| compound | symmetry | case | method | remark | result |
|---|---|---|---|---|---|
| TiPt2NiSi4 | Pm | - | PBE | - | mean density of states in a window of roughly ±0.2 eV centred on EF 0.566 states/eV per atom |
| Ru3Pt | Imm2 | - | LDA | - | mean density of states in a window of roughly ±0.2 eV centred on EF 1.057 states/eV per atom; mean Fermi speed 3.983 10⁵ m/s |
| TaV2N3 | P-6m2 | fixed TaNb2N3 cell | PBE | doubtful | mean density of states in a window of roughly ±0.2 eV centred on EF 0.139 states/eV per atom |
| La2CrFeO6 | R-3 | - | PBEsol+U | doubtful | mean density of states in a window of roughly ±0.2 eV centred on EF 0.915 states/eV per atom |
| Co2Ag2Al3 | Cm | +2% strain applied along the [001] axis | LDA (VWN) | - | mean density of states in a window of roughly ±0.2 eV centred on EF 0.496 states/eV per atom |
| Pb2CoZnSe4 | P4/mmm | - | PBE+U | - | mean density of states in a window of roughly ±0.2 eV centred on EF 0.170 states/eV per atom; spin polarization near the Fermi level 2.44 % |
| beta-NiZn | Pm-3m | -3.6% uniaxial strain along [001] | PBEsol | - | mean density of states in a window of roughly ±0.2 eV centred on EF 0.487 states/eV per atom; mean Fermi speed 5.503 10⁵ m/s; uniaxial stress (tension positive) 0.098 GPa |
| ZrNb2IrSi4 | Pm | - | PBE | - | mean density of states in a window of roughly ±0.2 eV centred on EF 0.430 states/eV per atom |
| PbHfH6 | C2/m | fixed CaHfH6 cell | PBEsol | - | mean density of states in a window of roughly ±0.2 eV centred on EF 0.098 states/eV per atom |
| YTaSe2Te2 | P-6m2 | - | r2SCAN+SOC | - | mean density of states in a window of roughly ±0.2 eV centred on EF 0.770 states/eV per atom |
| HgZnOSe | P3m1 | - | PBE | - | mean density of states in a window of roughly ±0.2 eV centred on EF 0.313 states/eV per atom; mean Fermi speed 2.826 10⁵ m/s |
| rhombohedral Sb | R-3m | +1% strain applied along the [11-20] axis | PBEsol | doubtful: the average over energy may be far from the value at the Fermi level itself, and can even change the other way | mean density of states in a window of roughly ±0.2 eV centred on EF 0.073 states/eV per atom |
| Co2TiAg | Pmm2 | - | r2SCAN | doubtful | mean density of states in a window of roughly ±0.2 eV centred on EF 0.651 states/eV per atom; mean Fermi speed 2.905 10⁵ m/s; spin polarization near the Fermi level -24.92 %; maximum site-projected spin moment 1.640 μ_B |
| Ni3Cu4 | C2/m | - | LDA | doubtful | mean density of states in a window of roughly ±0.2 eV centred on EF 0.837 states/eV per atom |
| TiSSe | - | sheet | LDA | - | mean density of states in a window of roughly ±0.2 eV centred on EF 0.285 states/eV per atom |
| AlB2 | P6/mmm | -4.5% equibiaxial strain in (0001), other strain components zero | r2SCAN | - | mean density of states in a window of roughly ±0.2 eV centred on EF 0.116 states/eV per atom; strain-induced change in total energy 79.95 meV per atom; mean biaxial stress (tension positive) -36.84 GPa |